DFT results

V-W-Mo-Mn compound VWMoMn (F4̄3m, #216), neutral W_Mn, 32-atom cell, from the pure elements by SOGGA (remark: doubtful: the cells may be in different spin or electronic states, so their differences needn't come from the stated change) -> defect formation energy 0.3 eV
Fe-Ir compound Fe₃Ir (P4/mmm, #123), Pt_Ir, 1 in 8 by PBEsol+DMFT -> maximum long-time d-shell magnetic moment in the paramagnetic phase 2.427 Bohr magnetons, max. instantaneous d moment 2.696 Bohr magnetons
Mg2Cd3Se2Te3 (F222) by SevenNet-0 (machine-learned potential) -> volume per atom 33 A^3/atom
Ti-Fe-Al compound TiFe₂Al₅ (I4/mmm, #139), (100) face, 5.9 Å film by DFT (PBEsol) -> surface energy σ 2.1 J/m²
iridium platinum telluride (IrPtTe₆) (R3̄, #148) by r2SCAN meta-GGA -> lattice parameter a 6.607 Å, cell parameter along the c axis 16.29 Å
calcium bismuth oxide (Ca₂BiO₄) (Fd3̄m, #227), neutral V_Bi, 56-atom cell, from the pure elements by HSE06 hybrid DFT (remark: doubtful: it includes the strain energy of another functional's geometry) -> defect formation energy 5.3 eV
Zr-Zn-Al compound Zr₄Zn₃Al (P4/mmm, #123), neutral Bᵢ, 32-atom cell by OFR2 -> DOS near EF (about ±0.4 eV) 0.651 states/eV per atom
manganese cobalt cadmium silicide (MnCoCdSi) (P4mm, #99) by MACE-MPA-0 (machine-learned potential) -> E_f -0.2 eV per atom
Fe-Al compound Fe₅Al₈ (I4̄3m, #217), Ni_Fe (12-fold site), 1 in 10 by PBEsol+DMFT -> maximum long-time d-shell magnetic moment in the paramagnetic phase 1.365 Bohr magnetons, max. instantaneous d moment 2.079 Bohr magnetons
Ni₂O₇PV (Cm, #8), Cr_Ni, 1 in 6 by DD-r2SCANH -> computed largest energy gap near the Fermi level 2.268 eV, computed gap between the highest occupied and lowest unoccupied levels 2.268 eV, total spin magnetic moment of the cell 14 Bohr magnetons, highest spin moment of any atom 2.555 Bohr magnetons
chromium tin selenide (Cr₄SnSe₈) (F4̄3m, #216), neutral Sn_Se (3-fold site), 26-atom cell by PBEsol+DMFT -> maximum long-time d-shell magnetic moment in the paramagnetic phase 3.471 Bohr magnetons, max. instantaneous d moment 3.681 Bohr magnetons
BaAg2GaSn (P4/nmm), (100) surface, 7.1 Å film by r2SCAN meta-GGA -> surface energy σ 0.7 J/m²
ordered Hg₀.₅Zn₀.₅Te (Pmn2₁, #31), Sb_Te (next to 3 Hg and 1 Zn), 1 in 16 by rev-vdW-DF2 (remark: doubtful: it includes the strain energy of another functional's geometry) -> substitution energy 1.2 eV
rosiaite-type manganese(II) antimonate, (112̄0) face, 10.4 Å film by r2SCAN meta-GGA -> surface energy σ 1.5 J/m²
Ag₂Cr₂S₆Si (C2/m, #12), (010) face, 15.4 Å film by r2SCAN+rVV10 (remark: not the ground state) -> E_vac − E_CBM 4.6 eV
vanadium phosphide (V₃P) (I4̄, #82), (100) face, 11.6 Å film by PET-OMat-S (machine-learned potential) -> surface energy σ 2.6 J/m²
CdHgZn6Te8 (Cm) by r2SCAN meta-GGA -> average distance d_avg from Te to the 4 nearest atoms 2.699 Å
chromium disulfide (CrS₂) (R3m, #160), Cl_S (site 1 of 2), 1 in 32 by r2SCAN+D3(BJ) (remark: doubtful) -> substitution energy -1.3 eV
AsGaIn₅P₅ (Pmm2, #25), neutral V_In (site 3 of 5), 24-atom cell by DFT (PBEsol) (remark: doubtful) -> total spin magnetic moment of the cell 0.001 Bohr magnetons, highest spin moment of any atom 0.000 Bohr magnetons
NiAs-type aluminium arsenide (P6₃/mmc, #194), Cd_Al, 1 in 24 by AM05 -> DOS near EF (about ±0.4 eV) 0.268 states/eV per atom
V-Mn-Zn compound VMn₂Zn (P4/mmm, #123), (110) face, 8.2 Å film by DFT (PBEsol) (remark: doubtful) -> mean distance to the closest neighbouring atom 2.441 Å, geometric slab thickness excluding atomic radii 6.580 Å, closest atom–atom distance 2.401 Å
barium titanium oxide (Ba₂Ti₅O₉) (P4/mmm, #123), neutral V_O (site 3 of 4), 32-atom cell by r2SCAN meta-GGA -> DOS near EF (about ±0.4 eV) 0.360 states/eV per atom
Ga₃SSeTe, Cd_Ga (next to 1 Ga and 3 Se) in a sheet, 1 in 18 by DFT (PBEsol) (remark: doubtful: the k-mesh, or the interpolation on it, may be too coarse) -> work function Φ 5.2 eV
KH4MnO2Cl3 (P-1), S substituting for O (site 2 of 2), 1 in 8 by DFT (PBEsol) -> lattice parameter a 6.328 Å, unit-cell parameter b 7.036 Å, cell parameter along the c axis 9.357 Å, ⟨dNN⟩ (dopant site, 2-fold coordination) 1.383 Å, relative change in volume per atom 4.184 %
Ta-Mo compound TaMo₃ (P4/nmm, #129), (001) face, 12.7 Å film by r2SCAN meta-GGA -> mean distance to the closest neighbouring atom 2.693 Å, geometric slab thickness excluding atomic radii 10.90 Å, closest atom–atom distance 2.676 Å
lanthanum rhodium antimonide (La₆RhSb₂) (P31m, #157) by r2SCAN+D3(BJ)-ATM -> DOS near EF (about ±0.4 eV) 1.158 states/eV per atom
cobalt nickel arsenide (CoNiAs) (F4̄3m, #216) by DFT (PBEsol) -> E_f -0.2 eV per atom
chalcopyrite zinc tin diarsenide, Ga_Zn, 1 in 8 by HSE06 hybrid DFT -> computed largest energy gap near the Fermi level 0.496 eV, computed gap between the highest occupied and lowest unoccupied levels 0.000 eV [expt.: undoped ZnSnAs2 (I-42d): band gap 0.67 eV]
A-type yttrium(III) oxide, Se_O (6-fold site), 1 in 27 by HSE06 hybrid DFT -> lattice parameter a 3.666 Å, cell parameter along the c axis 5.989 Å, ⟨dNN⟩ (dopant site, 6-fold coordination) 2.748 Å, relative change in volume per atom 3.651 %
niobium sulfide (Nb₅S₄) (I4/m, #87), (101) face, 9.3 Å film by r2SCAN meta-GGA -> mean distance to the closest neighbouring atom 2.488 Å, geometric slab thickness excluding atomic radii 8.065 Å, closest atom–atom distance 2.375 Å
ordered In₀.₈₇₅Ga₀.₁₂₅Se (P3m1, #156) by r2SCANh -> computed largest energy gap near the Fermi level 1.223 eV, computed gap between the highest occupied and lowest unoccupied levels 1.223 eV
zinc telluride (ZnTe) (P4₂/mnm, #136), (100) face, 11.1 Å film by r2SCAN meta-GGA -> surface energy σ 0.2 J/m² [expt.: ZnTe (F-43m): surface energy 0.56 J/m² ((110) face, fracture energy, fracture experiments)]